Calculated properties

With r²SCAN+rVV10, we obtain for the (100) facet of lithium tin telluride Li2SnTe3 (Cmc2_1) an E_surf of 0.3 J m-2.